Calculated properties

[r²SCAN+rVV10] hydroxyl-terminated alpha-Al2O3 (0001) (15.3 bridging OH per nm²) at a HCl coverage of 2.9 per nm², removal of one surface atom as AlCl3(g), 1.37 nm² cell (remark: not checked against measurements; an upper bound): energy of removal at the most favourable site found, using surface ligands where any are needed = 4.10 eV